{"formula": "bare Co(0001) surface", "case": "reaction Ru(acac)3 → Ru(acac)2* + acac* (Ru(acac)3 = tris(acetylacetonato)ruthenium), surface cell area 1.47 nm², p = 10 Pa", "xc": "transition-state theory on optB88-vdW//r2SCAN+rVV10", "remark": "r2SCAN+rVV10 missed its lab check on sticking probabilities; crowded by its periodic images; from a constrained structure, not a true saddle; the adsorbed molecule has a nearly broken bond; the product can fall back, so it assumes a further step that takes 1 s; with estimated vibrations", "log10 of the net rate per site in s⁻¹ at 150 °C, ignoring competing reactions": 3.9, "log10 of the net rate per site in s⁻¹ at 250 °C, ignoring competing reactions": 3.1, "log10 of the net rate per site in s⁻¹ at 350 °C, ignoring competing reactions": 2.4, "log10 of the net rate per site in s⁻¹ at 450 °C, ignoring competing reactions": 0.6}
{"formula": "non-crystalline Al2O3 with 7.2 surface OH groups per square nanometer", "case": "reaction C7H18NO3Si* + H* → C7H19NO3Si at a full inhibitor layer of (3-aminopropyl)triethoxysilane (bound by APTES + H* → SiC7H18NO2* + C2H6O; 0.9 per nm²), in-plane cell area 1.11 nm²", "xc": "transition-state theory on optB88-vdW//r2SCAN+rVV10", "remark": "r2SCAN+rVV10 missed its lab check on layers' densities and losses; one patch of a glass that a learned potential made; the slab has a lower form", "log10 of the net rate per site in s⁻¹ at 150 °C, ignoring competing reactions": -10.0, "log10 of the net rate per site in s⁻¹ at 250 °C, ignoring competing reactions": -4.0, "log10 of the net rate per site in s⁻¹ at 350 °C, ignoring competing reactions": 0.0, "log10 of the net rate per site in s⁻¹ at 450 °C, ignoring competing reactions": 2.8}
{"formula": "bare Ru(0001)", "case": "reaction [C12H28NSi]* + Ru(EtCp)2 → EtCp* + [C12H28NSi]Ru(EtCp)* (Ru(EtCp)2 = bis(ethylcyclopentadienyl)ruthenium) at a full inhibitor layer of (dimethylamino)dimethyl(octyl)silane (bound by SiMe2(nOct)(NMe2) → SiC12H28N* + ½ H2; 1.9 per nm²), less one molecule per cell,, 1.57 nm² cell, gas at 10 Pa", "xc": "transition-state theory on optB88-vdW//r2SCAN+rVV10", "remark": "not checked against measurements; a structure isn't fully relaxed; from a constrained structure, not a true saddle; the final products' energy is unknown; the reference layer relaxed to a lower form; with estimated vibrations", "log10 of the net rate per site in s⁻¹ at 150 °C, ignoring competing reactions": -36.8, "log10 of the net rate per site in s⁻¹ at 250 °C, ignoring competing reactions": -29.1, "log10 of the net rate per site in s⁻¹ at 350 °C, ignoring competing reactions": -24.6}
{"formula": "Mo(110), with half a layer of O in threefold hollows (2×1)", "case": "reaction Ru(tmm)(CO)3 → Ru(tmm)(CO)2* + CO* (Ru(tmm)(CO)3 = tricarbonyl(trimethylenemethane)ruthenium) at a full inhibitor layer of butanethiol (bound by BuSH → C4H9S* + ½ H2; 5.0 per nm²), 1.82 nm² cell, gas at 10 Pa", "xc": "transition-state theory on rev-vdW-DF2//r2SCAN+rVV10", "remark": "not checked against measurements; a higher saddle may lie on the way; with estimated vibrations", "log10 of the net rate per site in s⁻¹ at 150 °C, ignoring competing reactions": -36.3, "log10 of the net rate per site in s⁻¹ at 250 °C, ignoring competing reactions": -29.6, "log10 of the net rate per site in s⁻¹ at 350 °C, ignoring competing reactions": -25.2}
{"formula": "clean C54-TiSi2(001) surface", "case": "reaction C4H12NSi* → CH3* + C3H9NSi* at a full inhibitor layer of bis(dimethylamino)dimethylsilane (bound by SiMe2(NMe2)2 → SiC4H12N* + C2H6N*; 1.3 per nm²), in-plane cell area 1.57 nm²", "xc": "transition-state theory on rev-vdW-DF2//r2SCAN+rVV10", "remark": "r2SCAN+rVV10 missed its lab check on layers' densities and losses; faster ways of decomposing weren't searched; the product can fall back, so it assumes a further step that takes 1 s; the products may lie far above their lowest places; the slab has a lower form; with estimated vibrations", "log10 of the net rate per site in s⁻¹ at 150 °C, ignoring competing reactions": -5.5, "log10 of the net rate per site in s⁻¹ at 250 °C, ignoring competing reactions": -4.6, "log10 of the net rate per site in s⁻¹ at 350 °C, ignoring competing reactions": -4.0, "log10 of the net rate per site in s⁻¹ at 450 °C, ignoring competing reactions": -3.5}
{"formula": "β-Si3N4(0001) with 6.0 OH and 6.0 NH per nm², carrying the product of O-H* + Ru(PhEt)(Et-chd) → O-Ru(PhEt)(Et-chd·H)*", "case": "reaction Ru(PhEt)(Et-chd·H)* + H2 → Ru(Et-chd·H)(H2)* + PhEt (with further changes of bonds), 1.50 nm² cell, gas at 10 Pa", "xc": "transition-state theory on ωB97M-V//r2SCAN+rVV10", "remark": "not checked against measurements; a lower path may exist; from a constrained structure, not a true saddle; other bonds change too; the ligand could probably leave far faster unaided; the slab has a lower form; with estimated vibrations", "log10 of the net rate per site in s⁻¹ at 150 °C, ignoring competing reactions": -10.7, "log10 of the net rate per site in s⁻¹ at 250 °C, ignoring competing reactions": -8.1, "log10 of the net rate per site in s⁻¹ at 350 °C, ignoring competing reactions": -6.3, "log10 of the net rate per site in s⁻¹ at 450 °C, ignoring competing reactions": -5.0}
{"formula": "bare Pt(111) surface", "case": "reaction Ru(acac)2(CO)2 → Ru(acac)2(CO)* + CO* (Ru(acac)2(CO)2 = bis(acetylacetonato)dicarbonylruthenium), surface cell area 1.67 nm², p = 10 Pa", "xc": "transition-state theory on optB88-vdW//r2SCAN+rVV10", "remark": "r2SCAN+rVV10 missed its lab check on sticking probabilities; its electronic state is in doubt; the adsorbed molecule has a nearly broken bond; the product can fall back, so it assumes a further step that takes 1 s; with estimated vibrations", "log10 of the net rate per site in s⁻¹ at 150 °C, ignoring competing reactions": 2.1, "log10 of the net rate per site in s⁻¹ at 250 °C, ignoring competing reactions": 3.4, "log10 of the net rate per site in s⁻¹ at 350 °C, ignoring competing reactions": 2.8, "log10 of the net rate per site in s⁻¹ at 450 °C, ignoring competing reactions": 1.4}
{"formula": "OH-terminated a-MoO3 (4.1 OH/nm²) as a model for molybdenum native oxide", "case": "reaction [C4H9O3P]H* + Ru(EtCp)2 → [C4H9O3P]Ru(EtCp)* + EtCpH (Ru(EtCp)2 = bis(ethylcyclopentadienyl)ruthenium) at a full inhibitor layer of butylphosphonic acid (bound by BuPO3H2 + OH* → PC4H10O3* + H2O; 3.4 per nm²), surface cell area 1.46 nm², p = 10 Pa", "xc": "transition-state theory on rev-vdW-DF2//r2SCAN+rVV10", "remark": "not checked against measurements; a structure isn't fully relaxed; its electronic state is in doubt; may be too low, as electrons probably enter the slab's coarsely sampled conduction band; one patch of a glass that a learned potential made; the product can fall back, so it assumes a further step that takes 1 s; with estimated vibrations", "log10 of the net rate per site in s⁻¹ at 150 °C, ignoring competing reactions": -21.7, "log10 of the net rate per site in s⁻¹ at 250 °C, ignoring competing reactions": -17.4, "log10 of the net rate per site in s⁻¹ at 350 °C, ignoring competing reactions": -14.6}
{"formula": "non-crystalline RuO2 skin on Ru(0001) carrying 3.8 OH groups per nm² (native oxide of ruthenium, modelled)", "case": "reaction Ru(EtCp)2 → C14H17Ru* + H* (by C-H scission; Ru(EtCp)2 = bis(ethylcyclopentadienyl)ruthenium) at a full inhibitor layer of acetic acid (bound by AcOH + OH* → C2H3O2* + H2O; 3.8 per nm²), surface cell area 1.57 nm², p = 10 Pa", "xc": "transition-state theory on r2SCAN+rVV10", "remark": "not checked against measurements; an unconfirmed saddle; one patch of a glass that a learned potential made; the product can fall back, so it assumes a further step that takes 1 s; with estimated vibrations", "log10 of the net rate per site in s⁻¹ at 150 °C, ignoring competing reactions": -12.1, "log10 of the net rate per site in s⁻¹ at 250 °C, ignoring competing reactions": -12.6, "log10 of the net rate per site in s⁻¹ at 350 °C, ignoring competing reactions": -12.9}
{"formula": "pristine (100) surface of TiN", "case": "reaction Ru(cymene)(chd) → Ru(cymene)* + chd* (Ru(cymene)(chd) = (1,3-cyclohexadiene)(p-cymene)ruthenium) at a full inhibitor layer of butanethiol (bound by BuSH → C4H9S* + ½ H2; 5.6 per nm²), less one molecule per cell,, surface cell area 1.78 nm², p = 10 Pa", "xc": "transition-state theory on optB88-vdW//r2SCAN+rVV10", "remark": "not checked against measurements; from a constrained structure, not a true saddle; the final products' energy is unknown; the reference layer relaxed to a lower form; with estimated vibrations", "log10 of the net rate per site in s⁻¹ at 150 °C, ignoring competing reactions": -96.1, "log10 of the net rate per site in s⁻¹ at 250 °C, ignoring competing reactions": -78.3, "log10 of the net rate per site in s⁻¹ at 350 °C, ignoring competing reactions": -66.1}
{"formula": "m-ZrO2(-111), hydroxylated with 4.5 μ2-OH per nm², bearing the product of O-H* + MoO2Br2 → O-MoO2Br* + HBr", "case": "reaction MoO2Br* + H2 → MoHO2* + HBr, surface cell area 1.33 nm², p = 10 Pa", "xc": "transition-state theory on r2SCAN+rVV10", "remark": "not checked against measurements; the adsorbed and transition states count from slightly different forms of the surface; the reference surface relaxed to a lower form", "log10 of the net rate per site in s⁻¹ at 150 °C, ignoring competing reactions": -15.4, "log10 of the net rate per site in s⁻¹ at 250 °C, ignoring competing reactions": -11.9, "log10 of the net rate per site in s⁻¹ at 350 °C, ignoring competing reactions": -9.6, "log10 of the net rate per site in s⁻¹ at 450 °C, ignoring competing reactions": -7.9}
{"formula": "silicon (100)-(2×1) surface in which every dimer carries one OH group and one hydrogen atom (OH always on the same side of the row)", "case": "reaction O-H* + HfCp(NMe2)3 → O-Hf(C5H5)(NMe2)2* + HNMe2 (HfCp(NMe2)3 = (cyclopentadienyl)tris(dimethylamido)hafnium), surface cell area 1.18 nm², p = 10 Pa", "xc": "transition-state theory on rev-vdW-DF2//r2SCAN+rVV10", "remark": "this method missed its lab check on sticking probabilities", "log10 of the net rate per site in s⁻¹ at 150 °C, ignoring competing reactions": 4.1, "log10 of the net rate per site in s⁻¹ at 250 °C, ignoring competing reactions": 4.1, "log10 of the net rate per site in s⁻¹ at 350 °C, ignoring competing reactions": 3.7, "log10 of the net rate per site in s⁻¹ at 450 °C, ignoring competing reactions": 3.0}
{"formula": "methylated amorphous SiO2 with 2.8 Si-CH3/nm² and 1.4 OH/nm² (model of SiOCH)", "case": "reaction O-H* + AlHMe2 → O-AlMe2* + H2 (AlHMe2 = hydridodimethylaluminium) at a full inhibitor layer of (dimethylamino)trimethylsilane (bound by SiMe3(NMe2) + H* → SiC3H9* + C2H7N; 0.7 per nm²), surface cell area 1.45 nm², p = 10 Pa", "xc": "transition-state theory on HSE06-D3(BJ)//r2SCAN+rVV10", "remark": "not checked against measurements; one patch of a glass that a learned potential made; the slab may have a lower form; with estimated vibrations", "log10 of the net rate per site in s⁻¹ at 150 °C, ignoring competing reactions": -6.2, "log10 of the net rate per site in s⁻¹ at 250 °C, ignoring competing reactions": -5.3, "log10 of the net rate per site in s⁻¹ at 350 °C, ignoring competing reactions": -4.7}
{"formula": "bare W(110)", "case": "reaction [C4H9S]* + Ta(NMe2)5 → NMe2* + [C4H9S]Ta(NMe2)4 (Ta(NMe2)5 = pentakis(dimethylamido)tantalum) at a full inhibitor layer of butanethiol (bound by BuSH → C4H9S* + ½ H2; 6.1 per nm²), less one molecule per cell,, 1.48 nm² cell, gas at 10 Pa", "xc": "transition-state theory on rev-vdW-DF2//r2SCAN+rVV10", "remark": "not checked against measurements; an inhibitor lifts off the surface, over an unknown barrier; from a constrained structure, not a true saddle; the final products' energy is unknown; the reference layer relaxed to a lower form; with estimated vibrations", "log10 of the net rate per site in s⁻¹ at 150 °C, ignoring competing reactions": -102.4, "log10 of the net rate per site in s⁻¹ at 250 °C, ignoring competing reactions": -84.1, "log10 of the net rate per site in s⁻¹ at 350 °C, ignoring competing reactions": -71.5}
{"formula": "amorphous HfO2 with 6.7 F per nm²", "case": "reaction HfCl4 → HfCl3* + Cl*, 1.19 nm² cell, gas at 10 Pa", "xc": "transition-state theory on ωB97M-V//r2SCAN+rVV10", "remark": "r2SCAN+rVV10 missed its lab check on sticking probabilities; a lower path may exist; an unconfirmed saddle; includes a rearrangement of the surface; one patch of a glass that a learned potential made; the product can fall back, so it assumes a further step that takes 1 s; the saddle may be that of another motion; the slab has a lower form; with estimated vibrations", "log10 of the net rate per site in s⁻¹ at 150 °C, ignoring competing reactions": -0.3, "log10 of the net rate per site in s⁻¹ at 250 °C, ignoring competing reactions": -0.2, "log10 of the net rate per site in s⁻¹ at 350 °C, ignoring competing reactions": -0.2, "log10 of the net rate per site in s⁻¹ at 450 °C, ignoring competing reactions": -0.4}
{"formula": "OH-terminated hexagonal La2O3(0001) at a coverage of 10.0 OH nm⁻²", "case": "reaction [C4H9S]* + MoO2Cl2 → Cl* + [C4H9S]MoO2Cl at a full inhibitor layer of butanethiol (bound by BuSH + OH* → C4H9S* + H2O; 5.8 per nm²), less one molecule per cell,, surface cell area 1.20 nm², p = 10 Pa", "xc": "transition-state theory on optB88-vdW//r2SCAN+rVV10", "remark": "not checked against measurements; from a constrained structure, not a true saddle; other bonds change too; the products lie above the transition state; the slab has a lower form; the surface has many forms, and lower ones may exist; with estimated vibrations", "log10 of the net rate per site in s⁻¹ at 250 °C, ignoring competing reactions": 3.0, "log10 of the net rate per site in s⁻¹ at 400 °C, ignoring competing reactions": 2.1, "log10 of the net rate per site in s⁻¹ at 550 °C, ignoring competing reactions": 1.5}
{"formula": "amorphous WO3 with 4.1 OH per nm² (a model of tungsten's native oxide), carrying the product of Mo(PhEt)2 → Mo(PhEt)* + PhEt", "case": "reaction Mo(PhEt)* + H2 → Mo(H2)* + PhEt, surface cell area 1.46 nm², p = 10 Pa", "xc": "transition-state theory on optB88-vdW//r2SCAN+rVV10", "remark": "not checked against measurements; a lower path may exist; from a constrained structure, not a true saddle; one patch of a glass that a learned potential made; the precursor's own reaction is doubtful; with estimated vibrations", "log10 of the net rate per site in s⁻¹ at 150 °C, ignoring competing reactions": -8.3, "log10 of the net rate per site in s⁻¹ at 250 °C, ignoring competing reactions": -6.0, "log10 of the net rate per site in s⁻¹ at 350 °C, ignoring competing reactions": -4.4, "log10 of the net rate per site in s⁻¹ at 450 °C, ignoring competing reactions": -3.2}
{"formula": "bare Cu(111) surface", "case": "reaction Hf(NMe2)4 → Hf(NMe2)3* + NMe2* (Hf(NMe2)4 = tetrakis(dimethylamido)hafnium) at a full inhibitor layer of octylphosphonic acid (bound by OctPO3H2 → PC8H18O3* + ½ H2; 5.4 per nm²), less one molecule per cell,, surface cell area 1.48 nm², p = 10 Pa", "xc": "transition-state theory on optB88-vdW//r2SCAN+rVV10", "remark": "not checked against measurements; a surface atom is drawn up, over an unknown barrier; from a constrained structure, not a true saddle; its electronic state is in doubt; the final products' energy is unknown; the inhibitors move aside, over an unknown barrier; the reference layer relaxed to a lower form; with estimated vibrations", "log10 of the net rate per site in s⁻¹ at 150 °C, ignoring competing reactions": -53.8, "log10 of the net rate per site in s⁻¹ at 250 °C, ignoring competing reactions": -44.5, "log10 of the net rate per site in s⁻¹ at 350 °C, ignoring competing reactions": -38.2}
{"formula": "Si0.5Ge0.5(100)-(2×1), with one H on each dimer atom", "case": "reaction Si-H* + B2H6 → Si-B2H5* + H2, 1.22 nm² cell, gas at 10 Pa", "xc": "transition-state theory on HSE06-D3(BJ)//r2SCAN+rVV10", "remark": "r2SCAN+rVV10 missed its lab check on sticking probabilities; an approximate top, which may be no true saddle; one random arrangement of the alloy; with estimated vibrations", "log10 of the net rate per site in s⁻¹ at 150 °C, ignoring competing reactions": -14.1, "log10 of the net rate per site in s⁻¹ at 250 °C, ignoring competing reactions": -11.0, "log10 of the net rate per site in s⁻¹ at 350 °C, ignoring competing reactions": -8.8, "log10 of the net rate per site in s⁻¹ at 450 °C, ignoring competing reactions": -7.3}
{"formula": "NiSi(010) (bare, space group Pnma, shortest axis b)", "case": "reaction Ru(EtCp)2 → Ru(EtCp)* + EtCp* (Ru(EtCp)2 = bis(ethylcyclopentadienyl)ruthenium) at a full inhibitor layer of butanethiol (bound by BuSH → C4H9S* + H*; 4.4 per nm²), less one molecule per cell,, surface cell area 1.13 nm², p = 10 Pa", "xc": "transition-state theory on optB88-vdW//r2SCAN+rVV10", "remark": "not checked against measurements; from a constrained structure, not a true saddle; the final products' energy is unknown; the reference layer relaxed to a lower form; the slab has a lower form; with estimated vibrations", "log10 of the net rate per site in s⁻¹ at 150 °C, ignoring competing reactions": -43.5, "log10 of the net rate per site in s⁻¹ at 250 °C, ignoring competing reactions": -35.5, "log10 of the net rate per site in s⁻¹ at 350 °C, ignoring competing reactions": -30.0}
{"formula": "bare cubic TaN(100), distorted", "case": "reaction Ru(dmbd)(CO)3 → C9H9O3Ru* + H* (by C-H scission, with the H going to the surface's N; Ru(dmbd)(CO)3 = tricarbonyl(2,3-dimethylbutadiene)ruthenium), 1.54 nm² cell, gas at 10 Pa", "xc": "transition-state theory on r2SCAN+rVV10", "remark": "this method missed its lab check on sticking probabilities; a structure isn't fully relaxed; includes a rearrangement of the surface; its electronic state is in doubt; the adsorbed molecule has a nearly broken bond; the ideal slab's distortion is peculiar to this cell; the product can fall back, so it assumes a further step that takes 1 s; with estimated vibrations", "log10 of the net rate per site in s⁻¹ at 150 °C, ignoring competing reactions": -12.2, "log10 of the net rate per site in s⁻¹ at 250 °C, ignoring competing reactions": -9.7, "log10 of the net rate per site in s⁻¹ at 350 °C, ignoring competing reactions": -8.1, "log10 of the net rate per site in s⁻¹ at 450 °C, ignoring competing reactions": -6.9}
{"formula": "non-crystalline InGaZnO4 with 6.9 surface OH groups per square nanometer", "case": "reaction O-H* + RuO4 → O-RuO3(OH)*, surface cell area 1.16 nm², p = 10 Pa", "xc": "transition-state theory on HSE06-D3(BJ)//r2SCAN+rVV10", "remark": "r2SCAN+rVV10 missed its lab check on sticking probabilities; its electronic state is in doubt; one patch of a glass that a learned potential made; the product can fall back, so it assumes a further step that takes 1 s; the slab has a lower form; with estimated vibrations", "log10 of the net rate per site in s⁻¹ at 150 °C, ignoring competing reactions": -17.7, "log10 of the net rate per site in s⁻¹ at 250 °C, ignoring competing reactions": -16.7, "log10 of the net rate per site in s⁻¹ at 350 °C, ignoring competing reactions": -16.1, "log10 of the net rate per site in s⁻¹ at 450 °C, ignoring competing reactions": -15.6}
{"formula": "wurtzite CoO(0001) with 5.7 bridging OH per nm² (a model of cobalt's native oxide), carrying the product of Mo(CO)6 → Mo(CO)5* + CO", "case": "reaction Mo(CO)5* + H2 → Mo(CO)5(H2) (which leaves the surface), surface cell area 1.40 nm², p = 10 Pa", "xc": "transition-state theory on HSE06-D3(BJ)//r2SCAN+rVV10", "remark": "not checked against measurements", "log10 of the net rate per site in s⁻¹ at 150 °C, ignoring competing reactions": -5.3, "log10 of the net rate per site in s⁻¹ at 250 °C, ignoring competing reactions": -3.7, "log10 of the net rate per site in s⁻¹ at 350 °C, ignoring competing reactions": -2.5, "log10 of the net rate per site in s⁻¹ at 450 °C, ignoring competing reactions": -1.7}